Computed values

Ca$_{3}$GeO$_{5}$ (P$\bar{4}$3m) | rigid-ion Morse (force field) | bulk modulus: 93 GPa
Ba$_{2}$CaAu (Amm2) | MACE-MPA-0 (machine-learned potential) (remark: doubtful: it relaxed to a cell whose proportions differ from the given one's by over 8%) | bulk modulus: 16 GPa
Fr$_{3}$LuF$_{6}$ (I4/m) | PET-MAD-S 1.6+D3(BJ) (machine-learned potential) | bulk modulus: 32 GPa
Sr2La4Pd3Pt3 (I4/mmm) | PET-MAD-S 1.6 (machine-learned potential) | bulk modulus: 62 GPa
Fe$_{4}$Co$_{5}$ (I4/mmm) | EAM (force field) | bulk modulus: 149 GPa
KNa2Au3Sb2 (R-3m) | SG4 | bulk modulus: 30 GPa
HfTi$_{2}$In$_{3}$ (P$\bar{3}$m1) | PBEsol | bulk modulus: 98 GPa
MgRu$_{2}$ZnGa$_{2}$ (P$\bar{3}$m1) | HSE06 | bulk modulus: 148 GPa
Nb3Mo3CuAl (R3) | MACE-MPA-0 (machine-learned potential) | bulk modulus: 184 GPa
NbCoSi (F$\bar{4}$3m) | BEEF-vdW | bulk modulus: 190 GPa
CsRbKIrBr$_{6}$ (F$\bar{4}$3m) | PBEsol | bulk modulus: 18 GPa
ScIn2AlN4 (Cmmm) | MACE-MPA-0 (machine-learned potential) | bulk modulus: 190 GPa
GaZn$_{2}$SbSO$_{5}$ (P1) | MACE-MPA-0+D3(BJ) (machine-learned potential) | bulk modulus: 127 GPa
CaPdAlGe (R3m) | PET-MAD-S 1.6 (machine-learned potential) | bulk modulus: 70 GPa
TiNbNi8Ga2 (P-1) | PET-OMat-S (machine-learned potential) | bulk modulus: 175 GPa
YCu$_{2}$Zn$_{3}$ (P6/mmm) | SevenNet-l3i5 (machine-learned potential) | bulk modulus: 91 GPa